Calculated properties

Compound & Symmetry & Case & Method & Remark & Result \\
\hline
formation of SiH$_2$* and Me-amd* from SiH$_2$N(C(CH$_3$)(NCH$_3$))(CH$_3$)* on the Si-terminated (011) facet of IrSi (indexed with b < a < c) & - & Me-amd: N,N'-dimethylacetamidinate & rev-vdW-DF2 & this method missed its lab check & E$_a$ from the adsorbed reactant 0.52 eV \\
gas-phase ligand-exchange reaction ReCl$_5$ + AlH$_3$ → ReHCl$_4$ + AlH$_2$Cl & - & - & CCSD(T)//ωB97X-D3(BJ) & not checked against measurements; strong spin-orbit coupling is left out & heat of reaction ΔH at 298 K -104.0 kJ mol⁻¹ \\
decomposition of surface-bound MoO$_2$Cl$_2$ to surface-bound MoO$_2$Cl and Cl on Mo(110) with 6.2 coadsorbed O atoms per nm² & - & 1.12 nm² cell & harmonic transition-state theory on rev-vdW-DF2 & this method missed its lab check on clean surfaces' barriers; the layer rearranges into a higher form than its reference, and a lower one may exist; an adsorbed state may be short-lived; it may split as it lands; no saddle, and the path may rise further; may be too fast, as any rise to the separated fragments isn't counted & log10 of the rate constant of the forward reaction in s⁻¹ at 200 °C 12.3; log10 of the rate constant of the forward reaction in s⁻¹ at 300 °C 12.4; log10 of the rate constant of the forward reaction in s⁻¹ at 400 °C 12.4 \\
gaseous B(OH)3 & - & name: trihydroxyborane & ωB97X-D3(BJ) & - & zero-point energy 1.342 eV; lowest harmonic frequency 428 cm-1; ω$_{max}$ (harmonic) 3903 cm-1 \\
bond scission of adsorbed CHNH that gives CNH* and H* on copper (111) & - & - & optB88-vdW//rev-vdW-DF2 & the same calculation in rev-vdW-DF2 missed its lab check & E$_a$ from the adsorbed reactant 1.01 eV \\
organosilicate glass (SiCOH) with one methyl group to three Si (modelled as Si30C10O55H30) & - & one H2O molecule, at one cell's lowest site, centred 2.59 Å from the nearest atom of the undisturbed glass, closest contact H to O 2.01 Å & rev-vdW-DF2 on r2SCAN+rVV10 geometries & not checked against measurements; the glass is a bond-switching model & binding energy of the dissolved species in the host (free gas as zero, negative if bound) -0.50 eV \\
freestanding ZrO$_2$ membrane with (100) faces and 6 cation layers, derived from the monoclinic P21/c polymorph & - & with 2 HCl taken up on each face per 28 Å² cell & r2SCAN+rVV10 & not checked against measurements; sensitive to the arrangement of H; the k-mesh can miss a band edge & average ionization potential of the two surfaces 8.01 eV; E$_{ea}$ averaged over the two sides 4.37 eV; calculated energy band gap (counting any surface states) 3.64 eV \\
the aqueous cleavage of the Zn-O bond of Zn(OH)(H2O)2-OZn(OH)(H2O)2 (a cluster model of an oxide of In, Ga, Zn or Sn, such as IGZO or ITO) by Cl⁻ & - & 3 further explicit waters, etchant at 1 mol/L, an alternative to the lowest path found, a path on which the metal first binds the new group & ωB97M-V/SMD//B3LYP-D4 & this method missed its lab check; rough, as a constrained structure stands in for a saddle; the metal has fewer neighbors than in many solids, so may react far more easily than its film; the metal may hold too few waters; ωB97M-V's barriers on metals are below measured ones; forms with a further bridge, which can be much lower, were left out & ΔG‡ at 25 °C (maximum rise in G from the reactants or any prior minimum) 53.7 kJ mol⁻¹ \\
gas-phase Cl⁺ formation via e⁻ + MnCl → Mn + Cl⁺ + 2e⁻ & - & - & B2GP-PLYP-D3(BJ)//ωB97X-D3(BJ) & not checked against measurements & thermodynamic threshold energy at 0 K 16.29 eV \\
Si(100)-(2×1), with one Cl on each dimer atom & - & etch step (*Si)SiCl3 + Cl(g) → *Si• + SiCl4(g) (Cl• breaking the last Si-Si back bond; once the site has reacted with 2 Cl2), 1.18 nm² cell & rev-vdW-DF2//r2SCAN+rVV10 & not checked against measurements; includes the strain of a crowded layer; without the halogen atom's spin-orbit coupling & E$_{ads}$ of the reactant prior to reaction (more negative = stronger binding) -0.48 eV; energy of the separated products relative to the separated reactants -4.28 eV \\
AlN:Ti,C (rock salt, Ti cation fraction 4.17%, C anion fraction 4.17%) & - & stress-free, one quasi-random Al46Ti2C2N46 cell & r2SCAN+rVV10 & - & crystal volume per cation-sublattice site 16.66 Å³ \\
single gas-phase pair of neutral B and Tc atoms & - & lowest electronic state found, relative to the separate atoms & scalar-relativistic r2SCAN & not checked against measurements; r2SCAN's free Tc atom has a configuration that isn't the lowest in CCSD(T) & E$_{int}$ at R = 0.7 Å 156.8 eV; E$_{int}$ at R = 0.8 Å 92.01 eV; E$_{int}$ at R = 0.9 Å 53.65 eV; E$_{int}$ at R = 1 Å 30.52 eV; E$_{int}$ at R = 1.1 Å 16.10 eV; E$_{int}$ at R = 1.2 Å 7.302 eV \\
CHCCH adsorbate on PtSi(011) with Si termination, indexed with axes b < a < c & - & - & rev-vdW-DF2 & this method missed its lab check & energy of formation from CH$_4$(g) and H$_2$(g) 3.85 eV \\
one Mg atom on free-standing pristine monolayer 1H-WSe2 & - & - & r2SCAN+rVV10 & this method missed its lab check & binding energy at the most stable site, relative to the free atom (positive = bound) 0.26 eV; energy at the penetration transition state, referenced to the free atom 3.46 eV; E$_f$ at the lowest-energy site (μ_Mg = bulk Mg) 1.55 eV; E$_{TS}$ for penetration vs. bulk Mg 5.27 eV \\
amorphous In-Ga-Zn oxide (In:Ga:Zn = 2:1:3) & - & O atom (bonded to 1 In, 1 Ga and 2 Zn; 2.58 Å from the defect) at interstitial H (charge -1; as H on metal; nearest metals Zn at 1.6 Å, Zn at 1.9 Å, Zn at 2.8 Å, Zn at 3.0 Å and In at 3.1 Å) & HSE06 on r2SCAN geometries & such values missed their lab check; a learned potential made the glass; the structure isn't a minimum in HSE06; usually not the lowest form at this charge & ¹⁷O quadrupolar coupling constant C_Q 2.52 MHz \\
hydrogenated amorphous silicon nitride (SiN:H) with 20% H (modelled as Si44N62H26) & - & reaction Si-N + H2S → Si-SH + H-N of one molecule with one Si-N bond, at one 1.79 Å bond picked for a low transition state, for a low product and as typical, with the attacked Si bonded to 1 H and 3 N, and the leaving N to 1 H and 2 Si at angles of 109° and 136° to the bond & r2SCAN+rVV10 & this method missed its lab check on reaction energies; the glass is a bond-switching model; includes a lasting rearrangement of the glass & Gibbs free energy of reaction at 25 °C with each gas at 1 bar -0.43 eV; Gibbs free energy of reaction at 400 °C with each gas at 1 bar 0.20 eV; Gibbs free energy of reaction at 900 °C with each gas at 1 bar 0.99 eV \\
subsurface interstitial B under the Ru/Si-terminated CsCl-type RuSi(110) surface & - & 1.4 B atoms/nm², most stable site up to 2.15 Å deep & rev-vdW-DF2 & this method missed its lab check on pure metals; a host atom moved far off its site & E$_{abs}$ = E(host + B) − E(host) − [E(BH$_3$, gas) − 3/2 E(H$_2$, gas)] 0.06 eV; energy relative to adsorbed B 0.16 eV \\
Ta$_2$N & P-3m1, trigonal & r2SCAN structure & DFT (PBEsol) & - & product of bulk resistivity and electron mean free path for current along a, with constant mean free path 11.7 ×10⁻¹⁶ Ω m²; ρλ along the c axis at constant λ 7.55 ×10⁻¹⁶ Ω m²; resistivity × mean free path (constant MFP, based on direction-averaged conductivity) 9.87 ×10⁻¹⁶ Ω m² \\
iPrOH adsorbed on bare Rh(111) & - & coverage 1.01 per nm², intact & r2SCAN+rVV10 & - & net charge of the adsorbed species by Bader partitioning 0.06 e; adsorbate-induced work function change -1.00 eV \\
single gas-phase pair of neutral Ti and Te atoms & - & lowest electronic state found, classical scattering by the repulsive part of the potential, by centre-of-mass energy & scalar-relativistic Hartree-Fock & not checked against measurements & σ$_{MT}$(E = 100 eV) 4.90 Å²; σ$_{MT}$(E = 300 eV) 2.93 Å²; σ$_{MT}$(E = 1000 eV) 1.48 Å²; σ$_{MT}$(E = 3000 eV) 0.752 Å² \\
self-trapped holes (a peroxide at charge +2) in amorphous Ga2O3 & - & on atoms within a few Å of an O site at the top of the valence band, originally bonded to Ga at 1.84 Å, Ga at 1.92 Å, Ga at 2.11 Å & HSE06 (relaxed in HSE06) & a learned potential made the glass; not checked against measurements, and a related check on crystals missed; one site in one model; a lower form of another sort isn't counted & (2+/+) thermodynamic transition level below the conduction band edge 1.88 eV; (+/0) thermodynamic transition level below the conduction band edge 2.85 eV; (2+/+) thermodynamic transition level above the valence band edge 1.51 eV; (+/0) thermodynamic transition level above the valence band edge 0.54 eV \\
amorphous Al$_2$O$_3$ surface at a coverage of 7.2 F atoms per nm² & - & surface O atom (bonded to Al, and to Ta of the adsorbate; 0.5 Å above the adsorbate-free surface's top heavy atom) beside intact adsorbed TaCl5, coverage 0.90 per nm² & r2SCAN ΔSCF on r2SCAN+rVV10 geometries & its lab check passed, but had no case like this; one small patch, and a learned potential made the glass; the surface is metastable, as it has a lower form; a bond of the surface opens & O 1s core-level binding energy (CLBE, from the surface's pre-adsorption vacuum level, aligned to one measured peak) 537.40 eV; XPS chemical shift of O 1s from the substrate component -0.32 eV; O 1s XPS shift due to initial-state effects, measured from the substrate's own peak 0.20 eV; screening component of the substrate-referenced oxygen 1s binding-energy shift -0.52 eV \\
bare, unpassivated NiSi(010) (space group No. 62, Pnma setting, b shortest) & - & N atom (bonded to 3 Si, and to Si of the surface) of intact adsorbed trisilylamine, coverage 0.89 per nm² & PBEsol ΔSCF on r2SCAN+rVV10 geometries & its lab check passed, but had no case like this; the thin slab distorts; the surface is metastable, as it has a lower form; partly dissociated, with a bond stretched by over 18%; at best metastable, as a reacted form is lower & N 1s BE (vs. E$_F$, one-point calibration to experiment) 398.73 eV \\
InGaZnO$_4$ in the amorphous phase & - & In atom (neighbours O at 2.12, 2.15, 2.24 and 2.44 Å; nearest metal Ga at 2.96 Å; 2.63 Å from the defect) with the most spin in its sphere at an O vacancy holding one H (charge 0; as H on metal; the missing O was bonded to 1 Ga and 2 Zn; nearest metals Ga at 1.7 Å, Zn at 2.1 Å, In at 2.6 Å, Zn at 3.0 Å and Zn at 3.4 Å) & LAK on r2SCAN geometries & not checked against measurements; a learned potential made the glass; the isotropic part lacks core polarization; this form is never the stable one in HSE06 & isotropic hyperfine interaction with the indium-115 nucleus 8037 MHz; ¹¹⁵In hyperfine coupling tensor principal component (smallest in magnitude) 7954 MHz; middle eigenvalue of the In-115 hyperfine matrix (ordered by magnitude) 7958 MHz; principal ¹¹⁵In hyperfine coupling constant of greatest magnitude 8198 MHz \\